First-principles data

Compound	Case	Theory	Remark	Classical activation energy for electron capture at charge 0, from the CC diagram [eV]	Marcus barrier for electron capture in charge state 0 [eV]
monoclinic HfO2	(Va_O + Ca_Hf) complex, on the O site with 3 Hf neighbours at a mean 2.08 Å, net spin 0 μB at charge 0 and 1 μB at charge -1, in a metastable form at charge -1	hybrid DFT (HSE06)	such barriers missed their lab check, and real ones can be far lower	0.00	0.00